DFT results

lanthanum oxide (La<sub>2</sub>O<sub>3</sub>) (Pnma)
functional: DFT (PBEsol)
formation energy from the elements: -3.41 eV per atom
experimental value: La2O3 (hexagonal, P-3m1): formation enthalpy = -3.718 eV/atom (298.15 K)

Hf4C2AsS (P-6m2), Bi substituting for As, 1 in 4
functional: r2SCAN meta-GGA
a-axis length: 3.403 Å
c: 12.44 Å
⟨d⟩ from the doped site to its 6 NNs: 2.869 Å
relative change in volume per atom: 1.746 %

AlAsGaSb (Cm), (010)-oriented surface, 5.3 Å slab
functional: HSE06 hybrid DFT
work function: 4.41 eV

potassium cadmium zinc arsenide (KCd<sub>2</sub>Zn<sub>2</sub>As<sub>3</sub>) (R-3m), Se<sub>As</sub> (4-fold site), on 1 of 12 sublattice sites
functional: HSE06 hybrid DFT
calculated widest gap in the density of states around E<sub>F</sub>: 0.472 eV
calculated energy separation between the highest filled and lowest empty states: 0.000 eV

Hf2InN (R-3m), P substituting for N, 1 in 7
functional: SCAN+rVV10
remark: doubtful: it includes the strain energy of another functional's geometry
substitution energy E<sub>sub</sub>: 2.33 eV

Pt-Pd-Sn compound PtPd<sub>8</sub>Sn<sub>2</sub>, thin (001)-oriented layer, ~12 Å thick, indexed on the ordered crystal's axes
functional: DFT (PBEsol)
a-axis length: 4.078 Å
b-axis length: 7.314 Å
average nearest-neighbor distance: 2.667 Å
z<sub>max</sub> − z<sub>min</sub> of the atomic positions: 10.13 Å

titanium iridium germanide (TiIrGe) (Pnma), (010)-oriented surface, 3.9 Å slab
functional: r2SCAN+rVV10
DOS within ~0.2 eV of E<sub>F</sub>: 0.722 states/eV per atom

HgS<sub>2</sub>SeZn<sub>2</sub> (P3m1), (11-20)-oriented surface, 9.9 Å slab
functional: r2SCAN+SOC
remark: doubtful: it includes the strain energy of another functional's geometry
surface energy σ: 0.34 J m⁻²

SrBi2O4 (C2/m), Pd substituting for Bi (site 2 of 2), 1 in 8
functional: rVV10
calculated widest gap in the density of states around E<sub>F</sub>: 1.180 eV
calculated energy separation between the highest filled and lowest empty states: 0.144 eV

Fe-Ni-W compound FeNi<sub>2</sub>W (P4/mmm)
functional: DFT-LDA
DOS within ~0.4 eV of E<sub>F</sub>: 0.764 states/eV per atom

Y-Pd-Ag compound Y<sub>3</sub>PdAg<sub>2</sub> (P-3m1), (11-20)-oriented surface, 5.0 Å slab
functional: r2SCAN meta-GGA
work function: 3.12 eV

Ir-Pt compound IrPt<sub>8</sub> (I4/mmm), (001)-oriented surface, 5.8 Å slab
functional: PET-MAD-S 1.6 (machine-learned potential)
surface energy σ: 2.02 J m⁻²

Hf5Te8 (C2/m), neutral B interstitial, 26-atom cell, Hf-rich
functional: OFR2
remark: doubtful: it includes the strain energy of another functional's geometry
ΔE<sub>f</sub>: 2.01 eV

Bi<sub>2</sub>S<sub>2</sub>Se, atomically thin sheet
functional: r2SCAN meta-GGA
CBM depth below vacuum: 5.22 eV

rutile F<sub>2</sub>Mg (P4<sub>2</sub>/mnm), O<sub>F</sub>, with 3.12% oxygen
functional: HSE06 hybrid DFT
calculated widest gap in the density of states around E<sub>F</sub>: 4.440 eV
calculated energy separation between the highest filled and lowest empty states: 4.440 eV
cell spin magnetic moment: 1 Bohr magnetons
maximum local spin moment: 0.812 Bohr magnetons
experimental value: undoped F2Mg (P42/mnm): band gap = 12.2 eV

Sc-Ti-Cu-In compound ScTiCu<sub>4</sub>In<sub>2</sub> (P4/mmm), neutral V<sub>In</sub> (site 1 of 2), supercell of 32 atoms
functional: HSE06 hybrid DFT
DOS within ~0.4 eV of E<sub>F</sub>: 0.320 states/eV per atom